{"compound": "Cu7Ru", "space_group": "Fm-3m", "method": "PBEsol", "remark": "without LO-TO splitting", "highest Γ-point phonon frequency [cm-1]": 284}